Computed values

[DFT-r2SCAN] zinc-blende gallium arsenide [F-43m], +1.2% axial strain in the [111] direction: lowest zone-center optical phonon frequency (negative if imaginary) = 261.2 cm^-1
[DFT-HSE06] tetragonal Rb₂AuH₅ [I4mm], +3.6% equibiaxial strain in (001): lowest zone-center optical phonon frequency (negative if imaginary) = 56.56 cm^-1
[DFT-r2SCAN] orthorhombic ordered SrS₀.₂₅Se₀.₇₅ [Pmmm]: lowest zone-center optical phonon frequency (negative if imaginary) = 72.12 cm^-1, mean clamped-ion dielectric constant = 4.587, orientationally averaged refractive index in the long-wavelength limit = 2.142
[DFT-HSE06] C49 zirconium disilicide, -3% equibiaxial strain in (001): lowest zone-center optical phonon frequency (negative if imaginary) = 159.8 cm^-1
[rVV10] triclinic MgBiSbF₁₂ [P1], +3% equibiaxial strain in (001): lowest zone-center optical phonon frequency (negative if imaginary) = 66.44 cm^-1
[optB88-vdW] trigonal TaMoSiC₃ [P3m1]: lowest zone-center optical phonon frequency (negative if imaginary) = 79.68 cm^-1
[DFT-r2SCAN] infinite-layer CaCuO₂, +0.75% axial strain in the [110] direction: lowest zone-center optical phonon frequency (negative if imaginary) = 142.8 cm^-1
[DFT-PBEsol] rhombohedral Lu₂RhNi₃ [R-3m]: lowest zone-center optical phonon frequency (negative if imaginary) = 98.24 cm^-1
[DFT-PBEsol] Au2In2B [Immm]: lowest zone-center optical phonon frequency (negative if imaginary) = -223.3 cm^-1
[DFT-PBEsol] rhombohedral TlAsF₆ (thallium hexafluoroarsenate) [R-3], +1.5% equibiaxial strain in (11-20): lowest zone-center optical phonon frequency (negative if imaginary) = 27.51 cm^-1, mean clamped-ion dielectric constant = 2.395, orientationally averaged refractive index in the long-wavelength limit = 1.548
[DFT-PBEsol] monoclinic RbLiMgO₂ [C2/m]: lowest zone-center optical phonon frequency (negative if imaginary) = 42.44 cm^-1
[PET-OMat-S (machine-learned potential)] hexagonal MgYCu₂ [P6₃/mmc]: lowest zone-center optical phonon frequency (negative if imaginary) = 77.13 cm^-1
[vdW-DF-cx] tetragonal Ta₂Co [I4/mcm]: lowest zone-center optical phonon frequency (negative if imaginary) = 101.2 cm^-1
[BLYP] β-mercury sulfide [F-43m], uniaxial [001] strain of +1%, laterally clamped: lowest zone-center optical phonon frequency (negative if imaginary) = 129.7 cm^-1
[DFT-r2SCAN] orthorhombic TiW₂C₂ [Immm], lattice fixed to that of TiNb₂C₂: lowest zone-center optical phonon frequency (negative if imaginary) = 130.8 cm^-1
[DFT-HSE06] tetragonal Hf₄FeNi [P4/mmm], lattice fixed to that of Ti₄FeNi: lowest zone-center optical phonon frequency (negative if imaginary) = 74.81 cm^-1
[PET-OMat-S (machine-learned potential)] rhombohedral NaLi₂BiCl₆ [R3], lattice fixed to that of NaLi₂BiBr₆: lowest zone-center optical phonon frequency (negative if imaginary) = 47.11 cm^-1
[PET-OMat-S (machine-learned potential)] tetragonal CdAg₂ZrS₄ [I-4]: lowest zone-center optical phonon frequency (negative if imaginary) = 26.52 cm^-1
[PET-OMat-S (machine-learned potential)] Ti3AuN [Pm-3m], +2% biaxial strain in the (001) plane: lowest zone-center optical phonon frequency (negative if imaginary) = 116.0 cm^-1
[DFT-PBEsol] rhombohedral Ca₂ScNbO₆ [R-3]: lowest zone-center optical phonon frequency (negative if imaginary) = -93.55 cm^-1, mean clamped-ion dielectric constant = 4.970, orientationally averaged refractive index in the long-wavelength limit = 2.229, birefringence Δn (ne − no) = -0.007
[r2SCAN+D4] monoclinic Rb₂Ag₂ThO₄ [C2/m]: lowest zone-center optical phonon frequency (negative if imaginary) = 51.36 cm^-1, mean clamped-ion dielectric constant = 4.056, orientationally averaged refractive index in the long-wavelength limit = 2.014
[DFT (LDA)] tetragonal NbIr [P4/mmm], -1.5% axial strain in the [100] direction: lowest zone-center optical phonon frequency (negative if imaginary) = 155.6 cm^-1
[DFT-HSE06] trigonal CsLiGeF₆ [P312], (0001)-plane biaxial strain: +3%, cell clamped out of plane: lowest zone-center optical phonon frequency (negative if imaginary) = 40.75 cm^-1
[DFT-r2SCAN] rhombohedral Na₂SiSeO₆ [R3], +0.75% equibiaxial strain in (11-20): lowest zone-center optical phonon frequency (negative if imaginary) = 197.8 cm^-1, mean clamped-ion dielectric constant = 3.049, orientationally averaged refractive index in the long-wavelength limit = 1.746